bare rutile GeO2(110), ordered monolayer of the carboxylic acid C11H5F17O2 (R-COOH → RCOO* + H*, R = 1H,1H,2H,2H-perfluorodecyl, H* on a surface anion), grafting density 2.8 molecules/nm², 1 per simulation cell
functional: optB88-vdW on rev-vdW-DF2 geometries
remark: this kind of calculation missed its lab check; sensitive to the slab's thickness; such changes were mostly too negative
WF shift vs. uncoated substrate (flat-band vacuum-level step): -1.18 eV

bare rutile SnO2(110), ordered monolayer of the thiol C7H8S (R-SH → RS* + H*, R = benzyl, H* on a surface anion), grafting density 4.66 molecules/nm², 2 per simulation cell
functional: BEEF-vdW on rev-vdW-DF2 geometries
remark: this kind of calculation missed its lab check; sensitive to the slab's thickness; such changes were mostly too negative; may be far off, as the layer closes the slab's gap
WF shift vs. uncoated substrate (flat-band vacuum-level step): -2.59 eV

bare β-Ga2O3(010), ordered monolayer of the phosphonic acid C6H7O3P (R-PO(OH)2 → RPO3H* + H*, R = phenyl, H* on a surface anion), 1.46 molecules per nm², 1 per cell
functional: optB88-vdW on rev-vdW-DF2 geometries
remark: this kind of calculation missed its lab check; such changes were mostly too negative; protons moved, so the layer isn't quite the equation's product
WF shift vs. uncoated substrate (flat-band vacuum-level step): 0.69 eV

pristine NiAl(110), ordered monolayer of the phosphonic acid C10H6F17O3P (R-PO(OH)2 → RPO3* + H2, R = 1H,1H,2H,2H-perfluorodecyl), grafting density 2.89 molecules/nm², 1 per simulation cell
functional: optB88-vdW on rev-vdW-DF2 geometries
remark: this kind of calculation missed its lab check; such changes were mostly too negative; noisy by about 0.05 eV
work function shift ΔΦ on coating: 0.15 eV

clean Ag(111) single-crystal surface, ordered monolayer of C6H6O (R-OH → RO* + ½ H2, R = phenyl), grafting density 3.97 molecules/nm², 2 per simulation cell
functional: BEEF-vdW on rev-vdW-DF2 geometries
remark: this kind of calculation missed its lab check; such changes were mostly too negative
work function shift ΔΦ on coating: 0.16 eV

bare hexagonal La2O3(0001), ordered monolayer of the thiol C10H5F17S (R-SH → RS* + H*, R = 1H,1H,2H,2H-perfluorodecyl, H* on a surface anion), 3.74 molecules per nm², 2 per cell
functional: rev-vdW-DF2
remark: this kind of calculation missed its lab check; such changes were mostly too negative; includes a rearrangement of the surface
WF shift vs. uncoated substrate (flat-band vacuum-level step): 1.31 eV

bare WC(0001), ending in W, ordered monolayer of the carboxylic acid C5H10O2 (R-COOH → RCOO* + ½ H2, R = butyl), grafting density 4.55 molecules/nm², 1 per simulation cell
functional: optB88-vdW on rev-vdW-DF2 geometries
remark: this kind of calculation missed its lab check; such changes were mostly too negative; noisy by about 0.05 eV; a carboxylate has bent over, and binds through its carbon too
work function shift ΔΦ on coating: -0.65 eV

bare TiN(100), ordered monolayer of the alcohol C12H26O (R-OH → RO* + ½ H2, R = dodecyl), 3.2 molecules per nm², 2 per cell
functional: rev-vdW-DF2
remark: this kind of calculation missed its lab check; such changes were mostly too negative
work function shift ΔΦ on coating: 0.08 eV

adsorbate-free monoclinic ZrO2(001) surface, ordered monolayer of the sulfonic acid C10H5F17O3S (R-SO3H → RSO3* + H*, R = 1H,1H,2H,2H-perfluorodecyl, H* on a surface anion), grafting density 3.73 molecules/nm², 1 per simulation cell
functional: r²SCAN+rVV10 on rev-vdW-DF2 geometries
remark: this kind of calculation missed its lab check; such changes were mostly too negative; the surface may rebuild to a lower form
WF shift vs. uncoated substrate (flat-band vacuum-level step): 0.82 eV

clean α-Al2O3(1-102) surface, ordered monolayer of the phosphonic acid C12H27O3P (R-PO(OH)2 → RPO3H* + H*, R = dodecyl, H* on a surface anion), grafting density 2.74 molecules/nm², 2 per simulation cell
functional: optB88-vdW on rev-vdW-DF2 geometries
remark: this kind of calculation missed its lab check; such changes were mostly too negative; protons moved, so the layer isn't quite the equation's product
WF shift vs. uncoated substrate (flat-band vacuum-level step): -0.22 eV

clean Rh(111) single-crystal surface, ordered monolayer of the carboxylic acid C3H6O2 (R-COOH → RCOO* + ½ H2, R = ethyl), grafting density 4.02 molecules/nm², 1 per simulation cell
functional: optB88-vdW on rev-vdW-DF2 geometries
remark: this kind of calculation missed its lab check; such changes were mostly too negative; noisy by about 0.05 eV
work function shift ΔΦ on coating: -1.51 eV

clean wz-ZnO(10-10) surface, ordered monolayer of the alcohol C10H5F17O (R-OH → RO* + H*, R = 1H,1H,2H,2H-perfluorodecyl, H* on a surface anion), grafting density 2.98 molecules/nm², 1 per simulation cell
functional: rev-vdW-DF2
remark: this kind of calculation missed its lab check; such changes were mostly too negative; protons moved, so the layer isn't quite the equation's product
WF shift vs. uncoated substrate (flat-band vacuum-level step): 0.11 eV